First-principles data

[B2GP-PLYP-D3(BJ)//ωB97X-D3(BJ)] gaseous CoF(CO)2, name: dicarbonylfluorocobalt (remark: not checked against measurements; spin-contaminated): first vertical ionization energy = 9.31 eV, adiabatic ionisation potential (AIP) = 8.62 eV, adiabatic electron affinity (EA_a) = 1.57 eV, negative-ion vertical detachment energy = 1.67 eV
[r2SCAN-D4//ωB97X-D3(BJ)] prereaction complex for the insertion SiH3N(CH3)2(g) + SiF2(g) → CH3N(CH3)SiH2SiHF2(g), singlet state (remark: not checked against measurements): relative enthalpy ΔH at 298 K (isolated reactants taken as zero) = -77.3 kJ/mol
[PW6B95-D3(BJ)//ωB97X-D3(BJ)] the gas-phase protolysis NbCl5 + HI → NbCl4I + HCl (remark: the same calculation in ωB97M-V missed its lab check on transition metals' reaction enthalpies): molar reaction enthalpy ΔrH at T = 298 K = 3.0 kJ/mol
[PBE0-D3(BJ)] the gas-phase reaction WO2(NEt2)2 → WO2(NEt2) + NEt2: W-N bond length to the leaving ligand in the reactant = 1.934 Å, total Mayer-Wiberg bond order to the leaving ligand = 0.95, relaxed force constant of the bond that breaks = 412 N/m, QTAIM charge of the leaving ligand in the reactant = -0.41 e, non-ZPE-corrected dissociation energy to fragments in their unrelaxed geometries = 406 kJ/mol
[HSE06 on r2SCAN geometries] an extra Sn atom in organosilicate glass (SiCOH) with two methyl groups to three Si, Fermi level at mid-gap (remark: not checked against measurements; the glass is a bond-switching model; a higher charge may be more stable; no lower charge was tried): energetically favoured charge state = 0.00 e
[r2SCAN on r2SCAN+rVV10 geometries] t-Hf0.5Zr0.5O2 (110) slab in vacuum (P42/nmc, 6 cation layers), indexed on a 3.6 × 3.6 × 5.2 Å cell, Hf and Zr in alternate planes, at +3% biaxial strain, bare, held to its symmetry (remark: not checked against measurements): parent-crystal energy at the film's strain, referenced to the bulk monoclinic P21/c phase at zero strain = 171.9 meV per cation
[LAK + Boltzmann transport with a constant mean free path] Li2RhAl [F-43m], r2SCAN-optimized geometry (remark: not checked against measurements): [ρ(B) − ρ(0)]/ρ(0) (orbital, B ⊥ J, mean of three axes, Bλ = 100 T nm) = 0.69 %, [ρ(B) − ρ(0)]/ρ(0) (orbital, B ⊥ J, mean of three axes, Bλ = 1000 T nm) = 23 %, orbital Δρ∥/ρ0 averaged over three axes at Bℓ = 100 T·nm = 0.22 %, orbital Δρ∥/ρ0 averaged over three axes at Bℓ = 1000 T·nm = 5.2 %
[r2SCAN+rVV10] wurtzite ZnO(10-10) (initially clean) at a coverage of 3.0 HCl/nm², surface unit cell of 1.34 nm²: pre-modification mean Bader charge of surface Zn that becomes bonded to 1 added Cl = 1.24 e, mean net atomic charge (Bader) after modification, surface Zn with 1 added Cl neighbors = 1.27 e, ⟨d(Zn–O)⟩ of the intact back bonds before modification for surface Zn bonded to 1 of the added Cl atoms = 1.888 Å, mean d(Zn–O) of intact back bonds, post-modification, surface Zn with 1 added Cl = 1.974 Å
[RPBE at r2SCAN's lattice] ferroelectric orthorhombic HfO2, Ti at the Hf position adjacent to C at the O position, charge -2, at a 4-fold site of O, C1 symmetry, local vibrational mode: the only one, mainly a stretch of Ti-C (remark: its lab check passed, but had no case like this): harmonic vibrational wavenumber = 884 cm-1
[optB88-vdW//r2SCAN+rVV10] TiN(100) (clean surface), reaction [C2H5S]* + Ru(tmm)(CO)3 → [C2H5S]Ru(tmm)(CO)2* + CO (Ru(tmm)(CO)3 = tricarbonyl(trimethylenemethane)ruthenium) at a full inhibitor layer of ethanethiol (bound by EtSH → C2H5S* + ½ H2; 5.0 per nm²), 1.78 nm² surface unit cell (remark: not checked against measurements; other bonds change too): energy change of reaction from isolated reactants to adsorbed products = 0.90 eV, ΔE, separated reactants → separated products = 0.76 eV
[HSE06 on r2SCAN geometries] amorphous In-Ga-Zn-O (In:Ga:Zn = 1:3:2), O atom (neighbours Ga at 1.86 Å (which has 5 O), Ga at 1.89 Å (4 O), Zn at 2.02 Å (4 O); 2.46 Å from the defect) at interstitial H (charge 0; as H on metal; nearest metals Zn at 1.8 Å, Ga at 2.4 Å, Ga at 2.6 Å, Ga at 3.1 Å and Ga at 3.3 Å) (remark: a learned potential made the glass; this form is never the stable one in HSE06): oxygen-17 isotropic hyperfine coupling (HFC) = -31.1 MHz, principal ¹⁷O HFCC (smallest in magnitude) = -21.8 MHz, principal ¹⁷O hyperfine coupling constant of intermediate magnitude = -21.9 MHz, largest-magnitude principal value of the ¹⁷O hyperfine tensor = -49.5 MHz
[rev-vdW-DF2] Co(CO)3 adsorbed on Co-precovered (2.7 nm⁻²) Si-terminated CoSi2(111), 1.12 nm² surface supercell: smallest bond length between Co of the adsorbate and Si of the surface = 2.15 Å, minimum Co-Co bond length between adsorbate and surface = 2.52 Å, smallest bond length between C of the adsorbate and Co of the surface = 1.82 Å, d_Co–C of the adsorbed species = 1.99 Å, d_C–O of the adsorbed species = 1.17 Å
[ωB97M-V//ωB97X-D3(BJ)] reaction InCl3(CO)(g) + e⁻ → InCl3⁻(g) + CO⁺(g) + e⁻ (remark: not checked against measurements): thermochemical threshold Eth(0 K) = 12.13 eV
[scalar-relativistic r2SCAN] pair of neutral Se and Pb atoms in vacuum, lowest-energy electronic state found: energy of the second-lowest electron configuration found relative to the lowest at r = 0.35 Å = 0.56 eV, energy of the second-lowest electron configuration found relative to the lowest at r = 0.4 Å = 0.45 eV, energy of the second-lowest electron configuration found relative to the lowest at r = 0.5 Å = 0.35 eV, energy of the second-lowest electron configuration found relative to the lowest at r = 0.6 Å = 0.06 eV, energy of the second-lowest electron configuration found relative to the lowest at r = 0.7 Å = 0.07 eV, energy of the second-lowest electron configuration found relative to the lowest at r = 0.8 Å = 0.50 eV
[r2SCAN ΔSCF on r2SCAN+rVV10 geometries] amorphous Al2O3 with 7.2 F per nm², C atom (bonded to 3 H and Ga, and to Al of the surface) of intact adsorbed GaMe3, coverage 0.90 per nm² (remark: not checked against measurements; one small patch, and a learned potential made the glass; the surface is metastable, as it has a lower form; at best metastable, as a reacted form is lower; a bond of the surface opens): C 1s CLS (ref.: C bonded to 3 H and Ga in GaMe3 gas) = 1.13 eV, initial-state part of the C 1s shift (relative to C bonded to 3 H and Ga in gaseous GaMe3) = 2.01 eV, final-state (screening) part of the C 1s shift (relative to C bonded to 3 H and Ga in gaseous GaMe3) = -0.88 eV
[LAK on r2SCAN geometries] amorphous In-Ga-Zn-O (In:Ga:Zn = 1:2:1), In atom (neighbours O at 2.09, 2.11, 2.15, 2.17 and 2.34 Å; nearest metal Ga at 3.04 Å; 4.82 Å from the defect) at an O vacancy (charge +1; the missing O was bonded to 1 In, 1 Ga and 1 Zn; nearest metals Ga at 2.0 Å, Zn at 2.0 Å, In at 2.9 Å, Ga at 3.1 Å and Ga at 3.2 Å) (remark: not checked against measurements; a learned potential made the glass; the isotropic part lacks core polarization; this form is never the stable one in HSE06): isotropic ¹¹⁵In HFCC = 87.0 MHz, ¹¹⁵In HFCC (smallest-magnitude principal component) = 86.0 MHz, intermediate-magnitude principal value of the ¹¹⁵In hyperfine tensor = 86.0 MHz, ¹¹⁵In A-tensor principal value (largest by absolute value) = 88.0 MHz
[LDA] polar orthorhombic (Pca21) Hf0.5Zr0.5O2 with Ce on 6.25% of the cation sites, (111) film at +1% biaxial strain, one quasi-random Hf15Zr15Ce2O64 cell (remark: not checked against measurements): a lattice parameter = 5.233 Å, b lattice parameter = 5.050 Å, c lattice parameter = 5.062 Å
[rev-vdW-DF2] CO(ads) on O-precovered Ir(111) with an O areal density of 5.8 × 10^14 cm⁻², 1.03 nm² surface supercell: net charge of the adsorbed species by Bader analysis = -0.06 e, work-function difference between the surface with and without the adsorbate = 0.03 eV, highest adsorbate normal-mode frequency (harmonic approximation) = 2027 cm-1
[rev-vdW-DF2] solid Zn(bipy)(acac)2, crystallizing as discrete molecules in P212121, with Z = 4 for the primitive cell (remark: this method missed its lab check on differences between like compounds; this functional's sublimation energies depend on the pseudopotentials): static energy of sublimation ΔE_sub, phonons and molecular vibrations excluded = 183.0 kJ/mol, approximate solid-to-gas enthalpy change at 298 K (static energy change − 2RT) = 178.0 kJ/mol, negative of the intermolecular lattice energy = 197.7 kJ/mol, intramolecular energy change on going from the crystal conformation to the relaxed gas-phase conformation = -14.7 kJ/mol
[DD-PBE0] V_O in low-density a-InGaZnO4 (5.53 g/cm³), Δμ = 0 relative to ½O2, EF = CBM, sample 4 with 168 atoms (remark: a learned potential made the glass; not checked against measurements; the highest saddle's energy is only estimated; corrected for the glass's own relaxation): E_form,min + E_mig (long-range), charge +2 = 4.84 eV
[RPBE] Al5W [P6322], W on Al's site paired with one Al vacancy (remark: the same calculation in r2SCAN missed its lab check on diffusion in compounds): effective defect formation energy in the stoichiometric compound at 300 °C = 2.71 eV
[DD-PBE0] single hydrogen atom at an oxygen vacancy site in amorphous In-Ga-Zn oxide, cation ratio In:Ga:Zn = 3:2:1 (remark: a learned potential made the glass; not checked against measurements; leaves out levels buried in the valence band; some of its traps are shallow in r2SCAN, and may ionise in a larger cell): site-to-site spread (SD) of the occupied defect Kohn-Sham eigenvalue, charge state -1 = 0.43 eV
[HSE06 on r2SCAN+rVV10 geometries] a 5-layer stack of WS2 in AbA CaC AbA BaB AcA stacking, sites lettered from the bottom, anions in capitals (remark: not checked against measurements): vacuum-aligned CBM at K (top-side vacuum reference) = -3.901 eV, CBM weight on layer 1 from the bottom = 0.00 %, CBM weight on layer 2 from the bottom = 100 %, CBM weight on layer 3 from the bottom = 0.00 %, CBM weight on layer 4 from the bottom = 0.00 %, CBM weight on layer 5 from the bottom = 0.00 %
[r2SCAN] polar orthorhombic ZrO2 (space group Pca2₁), (001) orientation, -2% biaxial strain, uniform P reversal, +P → tetragonal → -P (remark: not checked against measurements): energy barrier for polarization reversal = 45.4 meV per formula unit, spontaneous polarization Ps (half the switched charge along c) = 59.1 μC/cm²
[ωB97M-V//ωB97X-D3(BJ)] gas-phase reaction Ru(C2H5)Cp(CO) + SiH3NHSiH3 → RuH(N(SiH3)2)(C2H5)Cp(CO), second reactant: a molecular model of an imide bridge; surface modeled: silicon nitride (remark: not checked against measurements): enthalpy of the singlet transition state relative to the separated reactants at 298 K = 67.5 kJ/mol
[harmonic transition-state theory on rev-vdW-DF2] the reaction SiN(CH3)2* → N(CH3)2* + Si* on Si-terminated ZrSi2(021) (axes c < a < b) (remark: this method missed its lab check on barriers): log10 of the forward rate constant in s⁻¹ at 200 °C = 1.9, log10 of the forward rate constant in s⁻¹ at 300 °C = 3.6, log10 of the forward rate constant in s⁻¹ at 400 °C = 4.7, log10 of the reverse reaction rate per site in s⁻¹ at unit coverages and 300 °C = 1.6
[LDA] wurtzite AlN doped with Si (6.25% of cation sites), charge-compensated by cation vacancies (2.08% of cation sites), (0001) film, +3% epitaxial strain, one Al44Si3N48 SQS supercell (remark: not checked against measurements): ε⊥^S (static, E ⊥ c) = 8.79, static dielectric constant parallel to c at constant strain, ε∥^S = 10.57
[RPBE on r2SCAN+rVV10 geometries] one bismuth atom on a free-standing graphene sheet with a single carbon vacancy (remark: the same calculation in r2SCAN+rVV10 missed its lab check): E_ads at the most favorable site, referenced to the isolated atom, positive for binding = 3.51 eV, penetration transition-state energy vs. free atom = 3.72 eV, energy of the lowest-energy site referenced to the adatom on the pristine sheet = -3.63 eV, energy at the through-sheet saddle point with respect to an adatom on the defect-free sheet = 3.60 eV
[HISS] O_i defect in amorphous Ga-Zn oxide, cation ratio Ga:Zn = 5:1, local structure when q = 0: peroxide unit, O–Ga/O–Zn = 1.88/2.33 Å for one O and 1.96/2.05 Å for the other, EC − EF = 0, energy referred to ½O2 (remark: a learned potential made the glass; not checked against measurements, and a related check on crystals missed; a single hole may be bound too weakly; one site in one model): formation energy at charge -1 = 0.06 eV
[rev-vdW-DF2] I loss from SiCl2I* to give SiCl2* and I* on the Si-terminated (210) facet of TiSi (axis convention b < c < a) (remark: not checked against measurements): reaction energy relative to isolated adsorbed species, without coadsorbate interactions = -0.08 eV
[binary-encounter-Bethe (BEB) theory on Hartree-Fock orbitals with an ωB97M-V threshold] gaseous TaCl3Br, name: bromotrichlorotantalum (remark: not checked against measurements; Hartree-Fock's electronic state may differ from DFT's): total electron ionization cross section at 8 eV = 0.0367 Å², total electron ionization cross section at 10 eV = 0.259 Å², total electron ionization cross section at 12 eV = 0.460 Å², total electron ionization cross section at 15 eV = 1.94 Å², total electron ionization cross section at 20 eV = 6.25 Å², total electron ionization cross section at 30 eV = 11.6 Å²
[PBE0-D3(BJ)/SMD//B3LYP-D4 with no outer waters] the aqueous conversion of [Zr(C3H3O4)(OH)(H2O)5]²⁺ (dodecahedral, singlet, ligand bound by 2 carboxyl O, protonated at carboxyl O) to [Zr(C3H3O4)(OH)(H2O)4]²⁺ (pentagonal bipyramidal, singlet, ligand bound by 2 carboxyl O, protonated at carboxyl O), balanced by liquid water; ligand, in any protonation state: malonate (remark: not checked against measurements): Gibbs energy change under standard-state conditions at 25 °C = -10.5 kJ/mol